{"compound": "Ir2PtNi", "space_group": "P3m1, trigonal", "method": "GGA-PBEsol", "density of states within about 0.2 eV of the Fermi energy [states/eV per atom]": 1.482, "mean Fermi velocity ⟨vF⟩ [10⁵ m/s]": 3.120}
{"compound": "PbSnO2", "system": "atomically thin sheet", "method": "GGA-PBE", "unit-cell edge length a [angstrom]": 3.941, "⟨dNN⟩ [angstrom]": 2.291, "z_max − z_min of the atomic positions [angstrom]": 2.388, "shortest center-to-vertex distance in the Sn coordination polyhedron [angstrom]": 2.278, "d_max from Sn to its first coordination shell [angstrom]": 2.278}